First-principles data

Formula & Symmetry & System & Method & Result \\
\hline
orthorhombic LuAlZrO$_5$ & Amm2 & P = 6 GPa & AM05 & volume per atom 13 Å3/atom \\
orthorhombic HfPN$_3$ & Amm2 & - & r2SCAN meta-GGA & electron effective mass 0.53 m_0 \\
trigonal SnReSe$_4$ & P-3m1 & P = 1 GPa & rev-vdW-DF2 & cell length a 3.685 Å; unit-cell parameter c 11.56 Å; theoretical density 7.585 g/cm³; mean nearest-neighbor separation 2.627 Å; distance from tin to the closest atom in its first coordination shell 2.696 Å; first-shell Sn bond distance (max.) 2.696 Å \\
tetragonal Mn$_2$GaAlGe$_2$ & P4mm & (110) biaxial strain, ε = -2.4% & DFT-LDA & density of states at the Fermi level 0.812 states/eV per atom; spin polarisation near the Fermi level -68.65 %; largest atomic spin magnetic moment 1.458 Bohr magnetons \\
sinoite (Si$_2$N$_2$O) & - & (001) biaxial strain, ε = -0.5% & PBE0@PBE & computed bandgap energy 7.2 eV \\
monoclinic Sc$_2$GeSiO$_7$ & Cm & - & rigid-ion Morse (force field) & volume per atom 12 Å3/atom \\
monoclinic CrMnV$_2$O$_8$ & C2/m & - & PBE+U & net magnetization 0.6 μB/atom \\
hexagonal WSSe & P-6m2 & (0001) biaxial strain, ε = -3% & SCAN & electron effective mass 0.39 m_0 \\